Calculated properties

According to hybrid DFT (HSE06), Cd₂Zn₂Sn₃GeO₁₂ [No. 146] (remark: doubtful: it includes the strain energy of another functional's geometry) has a mixing enthalpy with respect to R3 CdZnSn₂O₆ and R3 CdZnGe₂O₆ of 10.59 meV/atom.
According to MACE-MPA-0 (machine-learned potential), CdZnSnGeO₆ [No. 146] has a mixing enthalpy with respect to R3 CdZnSn₂O₆ and R3 CdZnGe₂O₆ of 14.69 meV/atom.